Calculated properties

TiSnSr3O7 in #107
functional: GGA-PBEsol
me*: 0.64 m_e

ZrHfCl8 in #2, (100) biaxial strain, ε = -1.2%
functional: optB88-vdW
remark: doubtful
me*: 4.72 m_e

CsCl-type TlI in #221
functional: PW91
me*: 0.26 m_e

Hg5MgS6 in #8
functional: r2SCAN meta-GGA
me*: 0.06 m_e

Ga5AlN6 in Cm, +1.5% biaxial strain in the (100) plane
functional: PBEsol+D3(BJ)
me*: 0.17 m_e

BiAuSbCl in #160, under 1 GPa
functional: GGA-PBE
me*: 0.28 m_e

ZnCd3Se4 in #4, +0.5% axial strain in the [001] direction
functional: GGA-PBE
me*: 0.08 m_e

Sn2ZnMgO6 in #8
functional: GGA-PBEsol
me*: 0.24 m_e

half-Heusler FeTaSb in #216, ε = +3% along [110], all other strain components zero
functional: GLLB-SC
me*: 0.39 m_e

Al4PAs3 in #25, (001) biaxial strain, ε = -1.6%
functional: r2SCAN meta-GGA
me*: 0.31 m_e

LaBiAl2O6 in R32, +1.5% biaxial strain in the (0001) plane
functional: r2SCAN meta-GGA
me*: 0.34 m_e

Ga2PAs in P3m1, +4.5% biaxial strain in the (0001) plane
functional: r2SCAN meta-GGA
me*: 0.14 m_e

Zn4Se2STe in #6, (010) biaxial strain, ε = +1.5%
functional: PBE+D4
me*: 0.10 m_e

GeSi13 in R3m, +2% biaxial strain in the (0001) plane, other dimensions held
functional: GFN1-xTB (tight binding)
me*: 0.36 m_e

SnGeSi2O8 in #5, -1.6% axial strain in the [100] direction
functional: r2SCAN+rVV10
me*: 0.54 m_e

AlScIn2O6 in #8
functional: GGA-PBE
me*: 0.30 m_e